Calculated properties

[ωB97M-V//ωB97X-D3(BJ)] dissociation of GaFCl into GaF and Cl in the gas phase (remark: not checked against measurements): BDE at 0 K = 1.79 eV
[CCSD(T)//ωB97X-D3(BJ)] dissociative electron capture by gaseous HO2 to give O2 + H⁻, parent molecule: hydroperoxyl radical (remark: not checked against measurements): 0 K thermochemical threshold energy = 1.33 eV
[ωB97M-V//ωB97X-D3(BJ)] MgCl + Br⁺ + 2e⁻ channel in the electron ionization of gas-phase MgClBr (remark: not checked against measurements): 0 K thermochemical threshold energy = 15.82 eV
[optB88-vdW//rev-vdW-DF2] homoatomic Ru adatoms on the ruthenium (10-15) surface, 1.35 nm² cell (remark: not checked against measurements; lies above a mixture of thinner and denser layers in rev-vdW-DF2): ΔEf per adsorbate at 3.0 nm^-2 vs. Ru(s), mean = 0.06 eV, ΔEf per adsorbate at 11.8 nm^-2 vs. Ru(s), mean = 0.06 eV, ΔEf per adsorbate at 14.8 nm^-2 vs. Ru(s), mean = 0.06 eV
[r2SCAN+rVV10] free-standing (110) slab of tetragonal (P42/nmc) ZrO2 with 6 cation layers, indexed on a 3.6 × 3.6 × 5.2 Å cell, with 1 × (O replaced by 2 Cl) on each face per 26 Å² cell (remark: the same calculation in HSE06 missed its lab check; it may have no barrier to the lower form; only metastable; the k-mesh can miss a band edge): ionization energy from the bulk VBM at the surface with the higher vacuum level = 9.02 eV, IE from the bulk valence band edge (lower-E_vac face) = 9.00 eV
[hybrid DFT (HSE06)] bixbyite diindium trioxide (space group Ia-3, no. 206), defect pair of a substitutional silicon impurity at the indium site and a native oxygen interstitial, in its lowest form at each charge (remark: the supercell may bias an open shell's anisotropy; not checked against measurements): shift of the defect formation energy on -1.5% hydrostatic volume change, q = +2, Fermi level pinned at the valence band maximum = -43 meV, shift of the defect formation energy on +1.5% hydrostatic volume change, q = +2, Fermi level pinned at the valence band maximum = 29 meV, change in defect formation energy at -2% biaxial strain in the (001) plane, most favorable orientation, charge state +2, Fermi level at the VBM = -63 meV, change in defect formation energy at +2% biaxial strain in the (001) plane, most favorable orientation, charge state +2, Fermi level at the VBM = 16 meV, strain-induced shift in formation energy for the lowest-energy defect orientation, uniaxial stress along [110], -1% strain, q = +2, EF = E_VBM = -88 meV, strain-induced shift in formation energy for the lowest-energy defect orientation, uniaxial stress along [110], +1% strain, q = +2, EF = E_VBM = -82 meV
[DD-r2SCAN] aluminium nitride, defect pair of the hydrogen interstitial and a native nitrogen interstitial, in its lowest form at each charge (remark: not checked against measurements): relaxation volume of the defect with charge +1, electron chemical potential at the VBM = 12.8 Å³, relaxation volume for q = +1, EF at the CBM = 19.8 Å³, dE_f/dε_∥ ((001) biaxial strain, tension positive, charge state +1, EF = E_VBM) = -174 meV/%, lowest slope of formation energy vs. tensile strain among defect orientations, uniaxial stress along [100], charge +1, Fermi level at the valence band maximum = -99 meV/%, maximum strain derivative of the defect formation energy over orientations, uniaxial tension along [100], charge state +1, Fermi level at the VBM = -3 meV/%
[LC-ωPBE-D3(BJ)/SMD//B3LYP-D4] Si-H bond cleavage in Si(GeH3)(OH)2-H (a cluster model of SiGe) by F⁻ in aqueous solution, 3 further explicit waters, etchant at 1 mol/L, associative path (remark: this method missed its lab check; the change with temperature is unreliable): log10 of the per-bond transition state theory rate in s⁻¹ at 80 °C in 1 M etchant = -0.7
[transition-state theory on ωB97M-V//r2SCAN+rVV10] a-SiO2 (4.1 OH/nm²), reaction O-H* + HfCl4 → O-HfCl3* + HCl at a full inhibitor layer of bis(dimethylamino)dimethylsilane (bound by SiMe2(NMe2)2 + H* → SiC4H12N* + C2H7N; 2.1 per nm²), less one molecule per cell,, 1.45 nm² cell, gas at 10 Pa (remark: not checked against measurements; an unconfirmed saddle; one patch of a glass that a learned potential made; the reference layer relaxed to a lower form; the slab has a lower form; with estimated vibrations): lg(r_net / s⁻¹) per site, competing pathways excluded, T = 150 °C = 4.0, lg(r_net / s⁻¹) per site, competing pathways excluded, T = 250 °C = 4.1, lg(r_net / s⁻¹) per site, competing pathways excluded, T = 350 °C = 4.0
[rev-vdW-DF2] NO on Si-terminated Mo3Si(110) (remark: this method missed its lab check on binding energies): Gibbs adsorption energy within the harmonic approximation at 200 °C and 10 Pa = -1.15 eV, Gibbs adsorption energy within the harmonic approximation at 300 °C and 10 Pa = -0.92 eV, Gibbs adsorption energy within the harmonic approximation at 400 °C and 10 Pa = -0.68 eV
[r2SCAN with HSE06 band edges] CuAu-ordered GaAlAs2 (space group P-4m2), Ru on Ga's site, an ordered alloy (remark: a charge may not be stable): lowest stable defect charge state = -2 e
[r2SCAN-D4//ωB97X-D3(BJ)] AsI⁺ + I + 2e⁻ channel in electron ionization of gaseous AsI2 (remark: not checked against measurements): 0 K thermochemical threshold energy = 10.54 eV
[r2SCAN + a Boltzmann size-effect model] CaPd2P2 (space group I4/mmm), (001) top surface, current along [100], single crystal with fully diffuse surfaces (remark: not checked against measurements; its bulk resistivity comes from a calculation that missed its lab check): 295 K resistivity of a 5 nm-thick film = 51.7 μΩ·cm, 295 K resistivity of a 10 nm-thick film = 42.5 μΩ·cm, 295 K resistivity of a 20 nm-thick film = 36.8 μΩ·cm
[RPBE on rescaled r2SCAN geometries] added hydrogen atom in amorphous Ti37Al27C36, in one cell, at the most stable site, with nearby atoms Ti 1.92, Ti 1.99, Ti 2.03, Ti 2.22 Å away, without zero-point energy (remark: not checked against measurements; a learned potential made the glass): energy of solution per solute atom at the most favorable site with respect to gas-phase H2 = -0.08 eV
[PBE0-D3(BJ)//ωB97X-D3(BJ)] Pb⁺ production in the gas phase through e⁻ + PbCl → Pb⁺ + Cl + 2e⁻ (remark: not checked against measurements): 0 K thermochemical threshold energy = 10.33 eV
[transition-state theory on HSE06-D3(BJ)//r2SCAN+rVV10] a-Al2O3 (7.2 OH/nm²), reaction SiCl4 → SiCl3* + Cl*, 1.11 nm² cell, gas at 10 Pa (remark: r2SCAN+rVV10 missed its lab check on sticking probabilities; a higher saddle may lie on the way; a product has no bond to the surface, and might desorb; includes a surface proton's move; one patch of a glass that a learned potential made; other bonds change too; the product can fall back, so it assumes a further step that takes 1 s; the slab has a lower form; with estimated vibrations): lg(r_net / s⁻¹) per site, competing pathways excluded, T = 150 °C = 2.1, lg(r_net / s⁻¹) per site, competing pathways excluded, T = 250 °C = -0.9, lg(r_net / s⁻¹) per site, competing pathways excluded, T = 350 °C = -2.9, lg(r_net / s⁻¹) per site, competing pathways excluded, T = 450 °C = -4.3
[rev-vdW-DF2//r2SCAN+rVV10] NH3 adsorbed on hydroxylated MgO(111), with 13.1 bridging OH per nm², coverage 1.09 per nm², intact (remark: not checked against measurements): binding energy to the surface (negative if bound) = -0.23 eV
[r2SCAN + T-matrix] zinc-blende GeSi (space group F-43m, no. 216), substitutional indium impurity at the germanium site, ordered model, charge -1 (remark: not checked against measurements; the real, disordered material conducts heat much less well): frequency of resonant phonon scattering = 2.3 THz
[DD-r2SCAN] diamond cubic Si (space group Fd-3m), Pt on Si's site, net spin 0 μB at charge 0 and 1 μB at charge -1 (remark: the spin is unsure): mass-weighted lattice relaxation ΔQ between the 0 and -1 charge states = 2.36 amu^½ Å, largest single-atom relaxation between charge states 0 and -1 = 0.15 Å
[rev-vdW-DF2] CH3NH2* decomposition to CH3NH* + H* over Mo/N-terminated β-Mo2N(001) (remark: not checked against measurements): ΔEr (each adsorbed species calculated separately) = -0.21 eV
[scalar-relativistic Hartree-Fock] isolated neutral Ni–Ag atom pair, lowest electronic state found, relative to the separate atoms (remark: not checked against measurements): two-body interaction energy at 2.2 Å separation = 0.786 eV
[DD-r2SCAN] 4H-SiC (space group P63mc), interstitial Mo, net spin 2 μB at charge +2 and 1 μB at charge +1 (remark: the spin is unsure; such values missed their lab check): vertical emission energy for radiative capture of an electron by the defect in charge state +2 = 2.18 eV, E_opt (vertical), electron photoionization to the conduction band from charge +1 = 2.79 eV, vertical luminescence energy for valence-band hole capture, initial defect charge +1 = 0.71 eV, vertical absorption energy for exciting a valence band electron to the defect at charge +2 = 1.32 eV
[r2SCAN with semicore states] amorphous 1:1:4 indium-gallium-zinc oxide, Ga atom (bonded to 4 O at 1.81 to 1.98 Å), defect-free, quenched sample 2 (remark: such values missed their lab check; a learned potential made the glass; the sign means little, as η is near 1): quadrupole interaction constant C_Q of the ⁷¹Ga nucleus = -26.1 MHz
[rev-vdW-DF2//r2SCAN+rVV10] CF3COOH adsorbed on amorphous Si2N2O with 1.7 NH2, 3.4 OH and 3.4 NH per nm², coverage 0.85 per nm², intact (remark: not checked against measurements; one small patch, and a learned potential made the glass; the surface is metastable, as it has a lower form; at best metastable, as a reacted form is lower in r2SCAN+rVV10): binding energy to the surface (negative if bound) = -0.92 eV
[ωB97M-V//PBE0-D3(BJ)] gas-phase reaction Zr(allyl)Cl3 → ZrCl3 + allyl (remark: not checked against measurements): bond-breaking enthalpy at 298 K = 263.7 kJ/mol, Gibbs free energy change of the reaction at 298 K and 1 bar = 213 kJ/mol, Gibbs free energy change of the reaction at 500 K and 1 bar = 179 kJ/mol, Gibbs free energy change of the reaction at 700 K and 1 bar = 144 kJ/mol
[rev-vdW-DF2] the reaction CH2N* → HCN* + H* on Al-terminated RuAl(100): TS C···H distance (bond cleavage) = 1.55 Å, magnitude of the TS imaginary frequency with the slab atoms held fixed = 1349 cm-1, net QTAIM charge on the adsorbate in the transition state = -2.52 e, change in forward activation energy on including zero-point energy = -0.20 eV
[rev-vdW-DF2 on r2SCAN+rVV10 geometries] single Ni atom on a suspended 1T-PtSe2 monolayer containing a single Pt vacancy (remark: not checked against measurements; a trap on the path costs more to leave; from below, a trap on the path costs more to leave): Eb(top→bottom) through the sheet, referenced to the landing site = 0.88 eV, activation energy for passing through the sheet from below, starting from the landing site = 0.92 eV
[HSE06-D3//r2SCAN+rVV10] EtSH adsorbed on bare hexagonal La2O3(0001), coverage 0.83 per nm², intact (remark: not checked against measurements; at best metastable, as a reacted form is lower in r2SCAN+rVV10): binding energy to the surface (negative if bound) = -0.76 eV
[hybrid DFT (HSE06)] beta-Ga2O3 (space group C2/m), Si on Ga's site next to interstitial O, charge 0, spin 1/2, on the Ga site with 4 O at a mean 1.84 Å, about C1 symmetry, nucleus: Si with 5 O at 1.69 to 1.76 Å, part of the defect, 1.7 Å from the atom with the most spin (remark: this charge is never the stable one; the isotropic part lacks core polarization): isotropic hyperfine constant a(²⁹Si) = 36.9 MHz, A_dip(²⁹Si) (A∥ = A_iso + 2A_dip) = -1.41 MHz
[DFT (r2SCAN)] InAs (F-43m) with C on 6.25% of the As sites (1.1×10²¹ cm⁻³), periodic array of neutral dopants, at the undoped r2SCAN+rVV10 lattice, no spin-orbit coupling (remark: not checked against measurements): Fermi level position below the valence band maximum of the undoped host at the same hole concentration with a jellium background = 0.280 eV
[r2SCAN+rVV10] bare TiC(100), etch step XeF2(g) → 2 F (each on 1 Ti) + Xe (on 1 Ti) (XeF2 breaking its Xe-F bond), 1.21 nm² cell (remark: not checked against measurements): energy change from the separated reactants to the product = -5.27 eV
[transition-state theory on HSE06-D3(BJ)//r2SCAN+rVV10] amorphous WO3 with an OH density of 4.1 nm⁻², as a model of native W oxide, reaction O-H* + MoOCl4 → O-MoOCl3* + HCl, 1.46 nm² cell, gas at 10 Pa (remark: not checked against measurements; one patch of a glass that a learned potential made): log10 of the desorption rate constant of the gaseous product in s⁻¹ at 250 °C = 13.0